Computed values

Crystal  Case  Method  Remark  Result
polar orthorhombic Hf₀.₅Zr₀.₅O₂ (Pca2₁) with C on 1.56% of anion sites, charge-compensated by vacancies on 1.56% of O sites  stress-free, one quasi-random Hf16Zr16CO62 cell  DFT-HSE06  -  average clamped static dielectric constant 24.3; κ along the long axis a (static, fixed strain) 19.8; b-axis static k value at fixed strain 26.4; static dielectric constant along the polar c axis at fixed strain 26.8
monoclinic (P21/c) Hf0.5Zr0.5O2 with Gd on 12.5% of the cation sites and F on 6.25% of the anion sites  stress-free, one quasi-random Hf14Zr14Gd4O60F4 cell  r²SCAN+rVV10  -  average clamped static dielectric constant 17.9; lowest principal static dielectric constant at constant strain 15.1; intermediate principal value of the clamped static dielectric tensor 18.8; largest principal low-frequency dielectric constant, clamped (fixed strain) 19.7
tetragonal P42/nmc Hf₀.₅Zr₀.₅O₂ co-doped with Ga on 3.12% of cation sites and F on 1.56% of anion sites  stress-free, one quasi-random Zr16Hf15GaO63F cell  DFT-PBEsol  the same calculation in r2SCAN+rVV10 missed its lab check; functionals disagree widely  average clamped static dielectric constant 61.5; lowest principal static dielectric constant at constant strain 19.0; intermediate principal value of the clamped static dielectric tensor 77.1; largest principal low-frequency dielectric constant, clamped (fixed strain) 88.5
ZrO₂ (polar orthorhombic, No. 29) doped with La and V on 3.12% and 3.12% of the cation sites respectively  stress-free, one quasi-random Zr30LaVO64 cell  DFT (LDA)  -  average clamped static dielectric constant 28.7; κ along the long axis a (static, fixed strain) 25.1; b-axis static k value at fixed strain 30.3; static dielectric constant along the polar c axis at fixed strain 30.6
perovskite (BaTiO₃)_8 containing 2 Ba-site Nd and 2 Ti-site Al  one quasi-random cell, stress-free, space group Cm, pseudocubic axes a ≤ b ≤ c, single domain at 0 K and fixed strain  DFT (LDA)  the same calculation in r2SCAN+rVV10 missed its lab check; a very soft mode makes the permittivity uncertain along one axis; the cell is polar, so this may be a frozen ferroelectric's response  mean static relative permittivity 224; static ε_r (E ∥ a) 510; static κ along the b axis 81.0; static dielectric tensor component ε_cc 81.0
12.5 cat.% La-doped HfO₂ in the m-phase (P21/c) with 3.12% of its O sites vacant for charge balance and the dopants progressively filling adjoining cation layers perpendicular to the b direction of the ferroelectric cell  stress-free, Hf28La4O62 cell  DFT-r2SCAN  -  average clamped static dielectric constant 20.0; lowest principal static dielectric constant at constant strain 17.2; intermediate principal value of the clamped static dielectric tensor 20.5; largest principal low-frequency dielectric constant, clamped (fixed strain) 22.2
ZrO₂, tetragonal, S.G. P42/nmc, cation sites 12.5% Sc and 6.25% W  stress-free, one quasi-random Zr26Sc4W2O64 cell  DFT-HSE06  the same calculation in r2SCAN+rVV10 missed its lab check; the tetragonal cell is distorted, and is tetragonal only on average  average clamped static dielectric constant 46.3; lowest principal static dielectric constant at constant strain 22.4; intermediate principal value of the clamped static dielectric tensor 50.3; largest principal low-frequency dielectric constant, clamped (fixed strain) 66.2
polar orthorhombic (Pca21) Hf0.5Zr0.5O2 with Ga on 6.25% of the cation sites and P on 6.25% of the cation sites  stress-free, one quasi-random Hf14Zr14Ga2P2O64 cell  DFT-r2SCAN  -  average clamped static dielectric constant 26.1; κ along the long axis a (static, fixed strain) 20.3; b-axis static k value at fixed strain 25.5; static dielectric constant along the polar c axis at fixed strain 32.6
perovskite-type LaLuO₃  (111) film at 0% biaxial strain, space group Pnma, pseudocubic axes a ≤ b ≤ c, single domain at 0 K and fixed strain  r²SCAN+rVV10 with PBEsol's Born charges and ε∞  not checked against measurements  mean static relative permittivity 29.6; through-thickness static relative permittivity 30.5; static ε_r (E ∥ a) 27.2; static κ along the b axis 27.2; static dielectric tensor component ε_cc 34.3
monoclinic (P21/c) HfO₂ supercell with 6.25 La atoms per 100 cation sites and 1.56 compensating vacancies per 100 O sites, with the dopants filling consecutive cation planes stacked along [001] of the polar phase  stress-free, Hf30La2O63 cell  r²SCAN+rVV10  -  average clamped static dielectric constant 17.8; lowest principal static dielectric constant at constant strain 14.9; intermediate principal value of the clamped static dielectric tensor 18.6; largest principal low-frequency dielectric constant, clamped (fixed strain) 20.0
Al,Gd-codoped m-Hf₀.₅Zr₀.₅O₂ (P21/c), 3.12% Al and 3.12% Gd per cation site, compensating V_O on 1.56% of O sites  stress-free, one quasi-random Hf15Zr15AlGdO63 cell  DFT-r2SCAN  -  average clamped static dielectric constant 18.9; lowest principal static dielectric constant at constant strain 16.1; intermediate principal value of the clamped static dielectric tensor 19.9; largest principal low-frequency dielectric constant, clamped (fixed strain) 20.7
vacancy-compensated Na-doped Pca2₁ HfO₂, Na on 6.25% of cation sites and vacancies on 4.69% of O sites  stress-free, one quasi-random Hf30Na2O61 cell  r²SCAN+rVV10  -  average clamped static dielectric constant 24.1; κ along the long axis a (static, fixed strain) 19.4; b-axis static k value at fixed strain 22.8; static dielectric constant along the polar c axis at fixed strain 30.1
vacancy-compensated Lu-doped Pca2₁ HfO₂, Lu on 6.25% of cation sites and vacancies on 1.56% of O sites  (001) film at +2% biaxial strain, one quasi-random Hf30Lu2O63 cell  r²SCAN+rVV10  not checked against measurements  average clamped static dielectric constant 22.9; out-of-plane static dielectric constant at fixed strain 23.4; average ion-clamped dielectric constant ε_∞ 4.66; κ along the long axis a (static, fixed strain) 19.8; b-axis static k value at fixed strain 25.6; static dielectric constant along the polar c axis at fixed strain 23.4
monoclinic (P21/c) Hf0.5Zr0.5O2 with Al on 6.25% of the cation sites and P on 6.25% of the cation sites  stress-free, one quasi-random Hf14Zr14Al2P2O64 cell  DFT-PBEsol  a more distorted form of the stress-free monoclinic phase is lower  average clamped static dielectric constant 18.3; lowest principal static dielectric constant at constant strain 15.8; intermediate principal value of the clamped static dielectric tensor 18.2; largest principal low-frequency dielectric constant, clamped (fixed strain) 20.9
Sr-substituted m-phase Hf₀.₂₅Zr₀.₇₅O₂ (P21/c) with a Sr cation fraction of 6.25% and a compensating O-vacancy fraction of 3.12%  stress-free, one quasi-random Zr23Hf7Sr2O62 cell  DFT-HSE06  -  average clamped static dielectric constant 19.1; lowest principal static dielectric constant at constant strain 16.3; intermediate principal value of the clamped static dielectric tensor 20.2; largest principal low-frequency dielectric constant, clamped (fixed strain) 20.8
8-formula-unit SrHfO₃ perovskite supercell with 1 C substituted for Hf  stress-free, space group P1, pseudocubic axes a ≤ b ≤ c, single domain at 0 K and fixed strain  r²SCAN+rVV10 with PBEsol's Born charges and ε∞  this method missed its lab check  mean static relative permittivity 23.1; static ε_r (E ∥ a) 23.4; static κ along the b axis 21.8; static dielectric tensor component ε_cc 24.2
anatase-phase TiO₂ with 1 Ti replaced by B and 1 O replaced by F in a cell of 16 formula units  lowest arrangement found, stress-free, space group P1, the ideal anatase cell's axes a ≤ b, single domain at 0 K and fixed strain  DFT-PBEsol  the same calculation in r2SCAN+rVV10 missed its lab check; the cell is polar, so this may be a frozen ferroelectric's response  mean static relative permittivity 46.6; static ε_r (E ∥ a) 59.5; static κ along the b axis 52.7; static dielectric tensor component ε_cc 27.4
ZrO₂ (polar orthorhombic, No. 29) doped with Ba and Mo on 3.12% and 3.12% of the cation sites respectively  stress-free, one quasi-random Zr30BaMoO64 cell  DFT-r2SCAN  -  average clamped static dielectric constant 30.4; κ along the long axis a (static, fixed strain) 23.3; b-axis static k value at fixed strain 34.2; static dielectric constant along the polar c axis at fixed strain 33.7
tetragonal (P42/nmc) HfO₂ co-doped with La on 3.12% and Y on 3.12% of the cation sites, with compensating vacancies on 1.56% of the O sites  stress-free, one quasi-random Hf30LaYO63 cell  DFT-HSE06  the same calculation in r2SCAN+rVV10 missed its lab check; the tetragonal cell is distorted, and is tetragonal only on average  average clamped static dielectric constant 29.8; lowest principal static dielectric constant at constant strain 21.3; intermediate principal value of the clamped static dielectric tensor 30.7; largest principal low-frequency dielectric constant, clamped (fixed strain) 37.3
anatase-phase TiO₂ with 1 Ti replaced by Nd and 1 O replaced by F in a cell of 16 formula units  lowest arrangement found, stress-free, space group P1, the ideal anatase cell's axes a ≤ b, single domain at 0 K and fixed strain  DFT (LDA)  the same calculation in r2SCAN+rVV10 missed its lab check; the cell is polar, so this may be a frozen ferroelectric's response  mean static relative permittivity 46.5; static ε_r (E ∥ a) 42.0; static κ along the b axis 70.9; static dielectric tensor component ε_cc 26.7
perovskite (BaTiO₃)_8 containing 3 Ba-site Nd and 3 Ti-site Al  one quasi-random cell, stress-free, space group P1, pseudocubic axes a ≤ b ≤ c, single domain at 0 K and fixed strain  DFT (LDA)  the same calculation in r2SCAN+rVV10 missed its lab check; functionals disagree over twofold along one direction; the cell is polar, so this may be a frozen ferroelectric's response  mean static relative permittivity 104; static ε_r (E ∥ a) 53.2; static κ along the b axis 145; static dielectric tensor component ε_cc 113
polar orthorhombic (Pca21) Hf0.5Zr0.5O2 with Mg on 6.25% of the cation sites and Ta on 12.5% of the cation sites  stress-free, one quasi-random Hf13Zr13Ta4Mg2O64 cell  DFT-HSE06  -  average clamped static dielectric constant 23.8; κ along the long axis a (static, fixed strain) 20.4; b-axis static k value at fixed strain 25.8; static dielectric constant along the polar c axis at fixed strain 25.3
perovskite BaZrO₃ with 1 Mg substituting for Zr and 1 O vacancy per 8 formula units  lowest arrangement found, stress-free, space group Cm, pseudocubic axes a ≤ b ≤ c, single domain at 0 K and fixed strain  DFT-PBEsol  the same calculation in r2SCAN+rVV10 missed its lab check; functionals disagree on whether it's polar; the cell is polar, so this may be a frozen ferroelectric's response  mean static relative permittivity 45.0; static ε_r (E ∥ a) 41.7; static κ along the b axis 41.7; static dielectric tensor component ε_cc 51.7
monoclinic P21/c HfO₂ co-doped with Si (6.25%) and Sn (6.25%) on the cation sublattice  stress-free, one quasi-random Hf28Si2Sn2O64 cell  DFT-HSE06  -  average clamped static dielectric constant 17.2; lowest principal static dielectric constant at constant strain 14.4; intermediate principal value of the clamped static dielectric tensor 17.2; largest principal low-frequency dielectric constant, clamped (fixed strain) 19.9
HfO₂ in the polar orthorhombic Pca2_1 structure with Sr replacing 3.12% of the cations and O vacancies on 1.56% (compensating) and 1.56% (uncompensated) of the O sites  stress-free, one quasi-random Hf31SrO62 cell  DFT (LDA)  not checked against measurements  average clamped static dielectric constant 21.5; average ion-clamped dielectric constant ε_∞ 5.29; κ along the long axis a (static, fixed strain) 19.2; b-axis static k value at fixed strain 23.1; static dielectric constant along the polar c axis at fixed strain 22.1
ZrO₂ (polar orthorhombic, No. 29) doped with Ca and Nb on 6.25% and 12.5% of the cation sites respectively  stress-free, one quasi-random Zr26Nb4Ca2O64 cell  DFT-r2SCAN  -  average clamped static dielectric constant 29.5; κ along the long axis a (static, fixed strain) 23.3; b-axis static k value at fixed strain 34.1; static dielectric constant along the polar c axis at fixed strain 31.1
monoclinic P21/c Hf₀.₅Zr₀.₅O₂ co-doped with Sc (9.38%) and V (9.38%) on the cation sublattice  stress-free, one quasi-random Hf13Zr13Sc3V3O64 cell  DFT-PBEsol  -  average clamped static dielectric constant 23.6; lowest principal static dielectric constant at constant strain 17.9; intermediate principal value of the clamped static dielectric tensor 25.1; largest principal low-frequency dielectric constant, clamped (fixed strain) 27.7
monoclinic (P21/c) HfO₂ with Se on 6.25% of the anion sites  stress-free, Hf32O60Se4 cell  DFT-r2SCAN  -  average clamped static dielectric constant 20.7; lowest principal static dielectric constant at constant strain 17.5; intermediate principal value of the clamped static dielectric tensor 21.3; largest principal low-frequency dielectric constant, clamped (fixed strain) 23.3
monoclinic P21/c Hf₀.₅Zr₀.₅O₂ co-doped with Ca (3.12%) and W (3.12%) on the cation sublattice  stress-free, one quasi-random Hf15Zr15CaWO64 cell  DFT-r2SCAN  -  average clamped static dielectric constant 19.5; lowest principal static dielectric constant at constant strain 15.9; intermediate principal value of the clamped static dielectric tensor 20.4; largest principal low-frequency dielectric constant, clamped (fixed strain) 22.1
polar orthorhombic (Pca21) HfO2 with N on 3.12% of the anion sites and compensating vacancies on 1.56% of the O sites  (001) film at -2% biaxial strain, Hf32O61N2 cell  DFT-PBEsol  not checked against measurements  average clamped static dielectric constant 20.6; out-of-plane static dielectric constant at fixed strain 21.8; average ion-clamped dielectric constant ε_∞ 5.23; κ along the long axis a (static, fixed strain) 18.6; b-axis static k value at fixed strain 21.6; static dielectric constant along the polar c axis at fixed strain 21.8
polar orthorhombic (Pca21) ZrO2 with Y on 3.12% of the cation sites and H on 1.56% of the anion sites  stress-free, one quasi-random Zr31YO63H cell  DFT-PBEsol  -  average clamped static dielectric constant 26.2; κ along the long axis a (static, fixed strain) 22.3; b-axis static k value at fixed strain 28.4; static dielectric constant along the polar c axis at fixed strain 27.7
HfO₂, tetragonal, S.G. P42/nmc, cation sites 6.25% La and 3.12% W  stress-free, one quasi-random Hf29La2WO64 cell  DFT-PBEsol  the same calculation in r2SCAN+rVV10 missed its lab check; the tetragonal cell is distorted, and is tetragonal only on average  average clamped static dielectric constant 45.0; lowest principal static dielectric constant at constant strain 23.8; intermediate principal value of the clamped static dielectric tensor 45.2; largest principal low-frequency dielectric constant, clamped (fixed strain) 66.0